r2SCAN gives Au₄Ag (No. 87) an Ag–Au nearest-neighbor distance of 2.91 angstrom and an Au–Au nearest-neighbor distance of 2.91 angstrom.
r2SCAN predicts that Rb₂SiH₂F₄ (No. 12) has a Si–H nearest-neighbor distance of 1.52 angstrom, a Si–F nearest-neighbor distance of 1.75 angstrom and a Rb–F nearest-neighbor distance of 2.87 angstrom.
r2SCAN gives Pt₄PdB (No. 15) a Pt–B nearest-neighbor distance of 2.10 angstrom and a Pd–Pt nearest-neighbor distance of 2.72 angstrom.
r2SCAN gives Rh2PtSn4 (R-3m) a Rh–Sn nearest-neighbor distance of 2.63 angstrom and a Pt–Sn nearest-neighbor distance of 2.76 angstrom.